Simulation summary

Q: What does r²SCAN give for the Mössbauer hyperfine parameters of 119Sn in SnZn2Rh4Hf (P4/mmm)?
A: The isomer shift (IS) at the Sn site relative to CaSnO3 or SnO2 is 1.26 mm/s, the quadrupolar splitting for Sn is 0.18 mm/s, the zz component of the Sn electric-field-gradient tensor in its principal axis system is -2.22 ×10²¹ V/m² and the asymmetry parameter η of the Sn EFG tensor is 0.00.

Q: What does r²SCAN shifted to the HSE06 gap give for KAuS2O8 (C2/c)?
A: The long-wavelength index of refraction is 1.83, the ε∞ is 3.33, the RI at 589 nm is 1.89, the optical birefringence (λ → ∞) is 0.332, the birefringence at 589 nm is 0.420 and the Abbe no. is 14.

Task: estimate the r²SCAN result for Sn2MnTa6 (P-62m).
Answer: D(EF) with spin-orbit interaction 0.58 per eV per atom

Task: estimate the r²SCAN result for Pd2YGe (Pnma).
Answer: Im ε_inter at ħω = 0.5 eV 46, Im ε_inter at ħω = 0.75 eV 35, Im ε_inter at ħω = 1 eV 27, Im ε_inter at ħω = 1.25 eV 27, Im ε_inter at ħω = 1.5 eV 26 and Im ε_inter at ħω = 2 eV 22

Task: estimate the r²SCAN+rVV10 result for Ti4MgTe8 (R-3m).
Answer: number of electrons in occupied 3d states per Ti atom 2.8, normalized first moment of the occupied Ti 3d projected density of states about EF -2.30 eV, number of electrons in occupied 5s states per Te atom 1.8, normalized first moment of the occupied Te 5s projected density of states about EF -11.42 eV, number of electrons in occupied 5p states per Te atom 4.5 and normalized first moment of the occupied Te 5p projected density of states about EF -3.03 eV

Q: What does r²SCAN+rVV10 give for AgCuAl2Te4 (I-42m)?
A: The CBM effective mass is 0.17 m_0.

Task: estimate the r²SCAN result for Au2RhZr (P4/nmm).
Answer: Im ε_inter at ħω = 3 eV 16 and Im ε_inter at ħω = 5 eV 10

Task: estimate the r²SCAN result for Al4RuBa (Pmma).
Answer: modulus of elasticity in shear 32.9 GPa, modulus of elasticity in tension 82.5 GPa, Poisson's ratio σ 0.25, density 4.39 g/cm^3, bulk modulus 53.8 GPa and universal anisotropy index A^U 0.97

Q: What does r²SCAN+rVV10 give for Y8CTe3S3 (R-3m)?
A: The magnitude of e²qQ/h at the S site is 1.18 MHz and the highest-frequency S NQR line is 0.634 MHz.

Q: What does r²SCAN give for ZnV2C MAX phase?
A: The Im ε_inter at ħω = 0.5 eV is 79, the Im ε_inter at ħω = 0.75 eV is 51, the Im ε_inter at ħω = 1 eV is 38, the Im ε_inter at ħω = 1.25 eV is 29, the Im ε_inter at ħω = 1.5 eV is 25 and the Im ε_inter at ħω = 2 eV is 20.

Q: What does r²SCAN give for Sn4Y (Imma)?
A: The closest Sn–Sn contact distance is 3.10 Å and the dNN(Y–Sn) is 3.22 Å.

Task: estimate the r²SCAN+rVV10 result for Ag5Br4F2 (C2/m).
Answer: hyperbolic bandwidth 0.66 eV and mean imaginary dielectric constant ε₂ due to interband transitions at wavelengths of 800 to 2500 nm 3.3

Q: What does r²SCAN give for Al4Ga3MgCa2 (P-4m2)?
A: The modulus of elasticity in shear is 37.4 GPa, the modulus of elasticity in tension is 92.7 GPa, the Poisson's ratio σ is 0.24, the density is 3.39 g/cm^3, the bulk modulus is 58.4 GPa and the universal anisotropy index A^U is 0.28.

Task: estimate the r²SCAN with spin–orbit coupling result for C6H5BKN3 (P-1).
Answer: magnitude of the valence-band spin splitting 0.00 meV, valence-band spin-splitting constant 0.00 eV Å, energy separation of the spin-split conduction bands 0.00 meV and SOC-induced spin-splitting parameter α (conduction band) 0.00 eV Å

Task: estimate the r²SCAN result for ZnAg3 (C2/m).
Answer: volume per atom 16.5 Å^3/atom

Task: estimate the r²SCAN+rVV10 result for B2Cl4 (diboron tetrachloride) (Pbca).
Answer: energy spacing of the two uppermost valence bands 0.00 eV

Task: estimate the r²SCAN result for MgPd5 (Cmmm).
Answer: number of electrons in occupied 4d states per Pd atom 9.4 and normalized first moment of the occupied Pd 4d projected density of states about EF -2.51 eV

Task: estimate the r²SCAN result for AgBSe2 (C2/c).
Answer: enthalpy of formation -0.10 eV per atom

Task: estimate the r²SCAN result for Y5InAl4 (P4/mmm).
Answer: volume per atom 24.0 Å^3/atom

Task: estimate the r²SCAN result for Sr8Mg2Ag (C2/m).
Answer: volume per atom 43.8 Å^3/atom

Task: estimate the HSE06 result for Ca2MgNpN4 (I4/mmm).
Answer: computed energy gap 2.93 eV

Q: What does r²SCAN+U shifted to the HSE06 gap give for BaWP2O8 (C2/m)?
A: The refractive index at 589 nm for light polarized at 7° to b is 1.80, the 589 nm refractive index for polarization 25° off the c-axis is 1.81 and the index of refraction at 589 nm along a principal axis tilted 29° from a is 1.87.

Q: What does r²SCAN give for Ga4Cu2PdY (R-3m)?
A: The number of electrons in occupied 4s states per Ga atom is 1.1, the normalized first moment of the occupied Ga 4s projected density of states about EF is -6.85 eV, the number of electrons in occupied 4p states per Ga atom is 2.3 and the normalized first moment of the occupied Ga 4p projected density of states about EF is -3.53 eV.

Q: What does r²SCAN give for GaTa3N (Cmcm)?
A: The computed energy gap is 0.00 eV.